Calculations on a Ga_Si-Be_Si pair in 4H-SiC (4H polytype, charge 0, spin 1/2, on the hexagonal site of Si and the hexagonal site of Si, about C1 symmetry, nucleus: Si with 4 C at 1.86 to 1.90 Å, 1.86 Å from the atom with the most spin) with hybrid DFT (HSE06) (remark: not fully relaxed; probably depends on the cell's size; the isotropic part lacks core polarization) yield a ²⁹Si HFC Axx (principal value of smallest magnitude) of 12.8 MHz, a median-magnitude eigenvalue of A(²⁹Si) of 13.1 MHz and a largest-magnitude principal component of A(²⁹Si) of 13.7 MHz.